formula & symmetry & system & theory & remark & formation enthalpy [eV per atom] \\
\hline
YSi2 & P6/mmm & - & LDA & - & -0.63 \\
Zn2VSe2S2 & C2 & 1 + 1 superlattice & optB88-vdW & - & -0.78 \\
V2SnSb & Pmmm & 1/1 superlattice & SevenNet-l3i5 (machine-learned potential) & - & -0.13 \\
ZrTaSiGe3 & Pmm2 & 2/2 superlattice & PBEsol & - & -0.37 \\
Pd2Te & P6_3/mmc & - & optPBE-vdW & - & -0.20 \\
ScNbO4 & P21212 & - & BLYP & doubtful: it includes the strain energy of another functional's geometry & -3.21 \\
NbPtSe3Te & P3m1 & - & r²SCAN+D3(BJ) & - & -0.57 \\
V2CGe & P6_3/mmc & - & HSE06 & doubtful: it includes the strain energy of another functional's geometry & -0.60 \\
perovskite KZnF3 & Pm-3m & - & PBEsol+D3(BJ) & doubtful: it includes the strain energy of another functional's geometry & -2.58 \\
LaCoSi3 & I4mm & - & PBEsol & - & -0.77 \\
La2FeRuGe2 & P2_1/m & 2/2 superlattice & AM05 & doubtful: it includes the strain energy of another functional's geometry & -0.58 \\
Cs2LaScCd2S6 & C2/m & 1/1 superlattice & TPSS & doubtful: it includes the strain energy of another functional's geometry & -1.43 \\